Computed values

HSE06 hybrid DFT gives tetragonal ordered SrCoGe0.5Si0.5 (space group P4mm, No. 99) (remark: doubtful: it includes the strain energy of another functional's geometry) an enthalpy of formation of -0.3 eV per atom. r2SCAN meta-GGA predicts that rhombohedral Ga3IrZr2 (space group R-3m, No. 166) has an enthalpy of formation of -0.7 eV per atom. DFT-LDA predicts that tetragonal PbGe4S3Te2 (space group I4mm, No. 107) (remark: doubtful: it includes the strain energy of another functional's geometry) has an enthalpy of formation of -0.2 eV per atom. r2SCAN meta-GGA gives tetragonal AlHgZr2 (space group P4/mmm, No. 123) an enthalpy of formation of -0.4 eV per atom.